Within rVV10, Bi8Te3S9 in Pm, No. 6 is found to have a volume of 28.7 Å³/atom. Within AM05, Cu2CdTiS4 in I-42m, No. 121 is found to have a lowest optical phonon at the zone centre (negative if imaginary) of 56.64 cm⁻¹. Within DD-RSH-CAM, MgCN2 in R-3m is found to have a theoretical band gap of 6.60 eV. Within DFT (LDA), MnRu2Bi in Fm-3m, No. 225 is found to have a theoretical band gap of 0.00 eV. TaNbNi2 in P4/mmm was studied in DFT (LDA), where its volume equals 13.6 Å³/atom. FrK4Br5 in Immm, No. 71 (+3.6% uniaxial strain along [010], other dimensions held) was studied in DFT-PBEsol, where its lowest optical phonon at the zone centre (negative if imaginary) equals 24.44 cm⁻¹, its mean electronic relative permittivity equals 2.605 and its long-wavelength refractive index (mean over directions) equals 1.614. CaPtGeSi2 in I4mm, No. 107 was studied in DFT-HSE06 (remark: doubtful: it includes the strain energy of another functional's geometry), where its energy of formation equals -0.65 eV/atom. In experiments on ZrO2 (tetragonal, P42/nmc) at ambient pressure, the band gap is 5.8 eV. Within SCAN+rVV10, t-ZrO2 (at 10 GPa) is found to have a theoretical band gap of 4.59 eV.